rhombohedral Ag3BiSe3 (R3c, #161) was studied in HSE06, where its calculated E_g^dir equals 1.65 eV.

layered perovskite Ca3O7Ti2 was studied in G0W0@r2SCAN, before the exciton, where its calculated G₀W₀ quasiparticle gap (excitonic effects neglected) equals 4.46 eV.